First-principles data

crystal	symmetry	case	theory	remark	result
4H-SiC	-	H–Ge defect pair (H_i–Ge_Si), k-type Si site, M = 0 μB (q = +1), M = 1 μB (q = 0), metastable structure at q = +1	HSE06	one charge is never the lowest (negative U); from an extrapolated curve; such values missed their lab check	E_rel (q = 0, from the q = +1 geometry) 1.41 eV
CdTe	-	Os substitutional on Cd (Os_Cd), M_tot = 2 μ_B at q = 0, M_tot = 3 μ_B at q = -1	HSE06	the spin is unsure; a lower electronic state was found; such values missed their lab check	E_rel (q = 0, from the q = -1 geometry) 0.21 eV; electron–phonon coupling strength (Huang–Rhys factor) in charge state 0, from the geometry of charge state -1 23; effective harmonic phonon energy of the q = 0 potential energy curve in the 0/-1 configuration coordinate diagram 8 meV; E_rel (q = -1, from the q = 0 geometry) 0.22 eV; electron–phonon coupling strength (Huang–Rhys factor) in charge state -1, from the geometry of charge state 0 23; effective harmonic phonon energy of the q = -1 potential energy curve in the 0/-1 configuration coordinate diagram 9 meV
hexagonal La2O3	P-3m1, trigonal	Ni substitutional on La (Ni_La), μ_tot(q = -1) = 2 μB, μ_tot(q = -2) = 1 μB, q = -2 in a metastable atomic configuration	DD-r2SCAN	it has rearranged away from the named sites; such values missed their lab check	E_rel (q = -1, from the q = -2 geometry) 1.52 eV; E_rel (q = -2, from the q = -1 geometry) 1.65 eV
2H-MoS2	P63/mmc, hexagonal	Ti substitutional on Mo (Ti_Mo), M_tot = 1 μ_B at q = -1, M_tot = 0 μ_B at q = -2	DD-r2SCAN	an unsure charge correction; such values missed their lab check	E_rel (q = -1, from the q = -2 geometry) 0.02 eV; electron–phonon coupling strength (Huang–Rhys factor) in charge state -1, from the geometry of charge state -2 0.59; effective harmonic phonon energy of the q = -1 potential energy curve in the -1/-2 configuration coordinate diagram 28 meV; E_rel (q = -2, from the q = -1 geometry) 0.02 eV; electron–phonon coupling strength (Huang–Rhys factor) in charge state -2, from the geometry of charge state -1 0.58; effective harmonic phonon energy of the q = -2 potential energy curve in the -1/-2 configuration coordinate diagram 28 meV
wurtzite GaN	P63mc	Ca on Ga's site next to P on N's site, net spin 1 μB at charge +2 and 0 μB at charge +1, in a metastable form at charge +1	r²SCAN	it has rearranged away from the named sites; one charge is never the lowest (negative U); such values missed their lab check	E_rel (q = +2, from the q = +1 geometry) 0.54 eV; electron–phonon coupling strength (Huang–Rhys factor) in charge state +2, from the geometry of charge state +1 18; effective harmonic phonon energy of the q = +2 potential energy curve in the +2/+1 configuration coordinate diagram 25 meV; E_rel (q = +1, from the q = +2 geometry) 0.65 eV; electron–phonon coupling strength (Huang–Rhys factor) in charge state +1, from the geometry of charge state +2 21; effective harmonic phonon energy of the q = +1 potential energy curve in the +2/+1 configuration coordinate diagram 26 meV
alpha-quartz SiO2	P3221	Ge on Si's site next to interstitial H, net spin 0 μB at charge +1 and 1 μB at charge 0	DD-r2SCAN	it has rearranged away from the named sites; one charge is never the lowest (negative U); such values missed their lab check	E_rel (q = +1, from the q = 0 geometry) 3.54 eV; E_rel (q = 0, from the q = +1 geometry) 2.90 eV
cubic Y2O3	Ia-3, cubic	Zr substitutional on Y (Zr_Y), Y site in a shell of 6 O, mean radius 2.28 Å, charge states 0 and -1 with net moments of 1 μB and 0 μB respectively, the 0 state being metastable	HISS	such values missed their lab check	E_rel (q = 0, from the q = -1 geometry) 1.23 eV; electron–phonon coupling strength (Huang–Rhys factor) in charge state 0, from the geometry of charge state -1 34; effective harmonic phonon energy of the q = 0 potential energy curve in the 0/-1 configuration coordinate diagram 31 meV; E_rel (q = -1, from the q = 0 geometry) 1.03 eV; electron–phonon coupling strength (Huang–Rhys factor) in charge state -1, from the geometry of charge state 0 31; effective harmonic phonon energy of the q = -1 potential energy curve in the 0/-1 configuration coordinate diagram 27 meV
zinc-blende SiGe	-	vacancy–P defect pair (v_Si–P_Ge), ordered alloy, total magnetic moment 2 μB for q = -1 and 1 μB for q = -2	HSE06	the spin is unsure; such values missed their lab check	E_rel (q = -1, from the q = -2 geometry) 0.16 eV; electron–phonon coupling strength (Huang–Rhys factor) in charge state -1, from the geometry of charge state -2 12; effective harmonic phonon energy of the q = -1 potential energy curve in the -1/-2 configuration coordinate diagram 14 meV; E_rel (q = -2, from the q = -1 geometry) 0.15 eV; electron–phonon coupling strength (Huang–Rhys factor) in charge state -2, from the geometry of charge state -1 11; effective harmonic phonon energy of the q = -2 potential energy curve in the -1/-2 configuration coordinate diagram 14 meV
AlN	-	nitrogen–aluminum divacancy (v_N–v_Al), M_tot = 0 μ_B at q = 0, M_tot = 1 μ_B at q = -1	HSE06	a lower electronic state was found; such values missed their lab check	E_rel (q = 0, from the q = -1 geometry) 1.22 eV; electron–phonon coupling strength (Huang–Rhys factor) in charge state 0, from the geometry of charge state -1 35; effective harmonic phonon energy of the q = 0 potential energy curve in the 0/-1 configuration coordinate diagram 31 meV; E_rel (q = -1, from the q = 0 geometry) 1.44 eV; electron–phonon coupling strength (Huang–Rhys factor) in charge state -1, from the geometry of charge state 0 37; effective harmonic phonon energy of the q = -1 potential energy curve in the 0/-1 configuration coordinate diagram 35 meV
ZnTe	F-43m	vacancy of Te, net spin 1 μB at charge +1 and 0 μB at charge 0	HSE06	one charge is never the lowest (negative U); from an extrapolated curve; such values missed their lab check	E_rel (q = +1, from the q = 0 geometry) 0.76 eV
monoclinic HfO2	P21/c	F on O's site next to In on Hf's site, on the O site with 3 Hf neighbours at a mean 2.08 Å, net spin 1 μB at charge -1 and 0 μB at charge -2	DD-r2SCAN	one charge is never the lowest (negative U); it has rearranged away from the named sites; such values missed their lab check	E_rel (q = -1, from the q = -2 geometry) 2.30 eV
sapphire (Al2O3)	-	Pt substitutional on Al (Pt_Al), M_tot = 1 μ_B at q = -2, M_tot = 0 μ_B at q = -3	HISS	one charge is never the lowest (negative U); such values missed their lab check	E_rel (q = -2, from the q = -3 geometry) 1.69 eV; electron–phonon coupling strength (Huang–Rhys factor) in charge state -2, from the geometry of charge state -3 69; effective harmonic phonon energy of the q = -2 potential energy curve in the -2/-3 configuration coordinate diagram 20 meV; E_rel (q = -3, from the q = -2 geometry) 1.74 eV; electron–phonon coupling strength (Huang–Rhys factor) in charge state -3, from the geometry of charge state -2 58; effective harmonic phonon energy of the q = -3 potential energy curve in the -2/-3 configuration coordinate diagram 24 meV
monoclinic InGaZnO4	P2/m, monoclinic	vacancy–Sn defect pair (v_Zn–Sn_In), cation-ordered structure, In site coordinated by 6 O, average distance 2.19 Å, total magnetic moment 1 μB for q = 0 and 0 μB for q = -1	r²SCAN	one charge is never the lowest (negative U); from an extrapolated curve; such values missed their lab check	E_rel (q = 0, from the q = -1 geometry) 0.38 eV; electron–phonon coupling strength (Huang–Rhys factor) in charge state 0, from the geometry of charge state -1 8.2
cubic In2O3	-	H–N defect pair (H_i–N_O), μ_tot(q = +2) = 0 μB, μ_tot(q = +1) = 1 μB, q = +2 in a metastable atomic configuration	DD-r2SCAN	one charge is never the lowest (negative U); a lower electronic state was found; such values missed their lab check	E_rel (q = +2, from the q = +1 geometry) 2.10 eV
HfZrO4	Pc, monoclinic	Ge substitutional on Hf (Ge_Hf), M_tot = 1 μ_B at q = +1, M_tot = 0 μ_B at q = 0	HISS	such values missed their lab check	E_rel (q = +1, from the q = 0 geometry) 1.51 eV; electron–phonon coupling strength (Huang–Rhys factor) in charge state +1, from the geometry of charge state 0 45; effective harmonic phonon energy of the q = +1 potential energy curve in the +1/0 configuration coordinate diagram 29 meV; E_rel (q = 0, from the q = +1 geometry) 1.60 eV; electron–phonon coupling strength (Huang–Rhys factor) in charge state 0, from the geometry of charge state +1 49; effective harmonic phonon energy of the q = 0 potential energy curve in the +1/0 configuration coordinate diagram 29 meV
monoclinic ZrO2	P21/c, monoclinic	Zr self-interstitial (Zr_i), M_tot = 0 μ_B at q = +4, M_tot = 1 μ_B at q = +3	DD-r2SCAN	an unsure charge correction; such values missed their lab check	E_rel (q = +4, from the q = +3 geometry) 0.87 eV; electron–phonon coupling strength (Huang–Rhys factor) in charge state +4, from the geometry of charge state +3 16; effective harmonic phonon energy of the q = +4 potential energy curve in the +4/+3 configuration coordinate diagram 47 meV; E_rel (q = +3, from the q = +4 geometry) 0.88 eV; electron–phonon coupling strength (Huang–Rhys factor) in charge state +3, from the geometry of charge state +4 16; effective harmonic phonon energy of the q = +3 potential energy curve in the +4/+3 configuration coordinate diagram 47 meV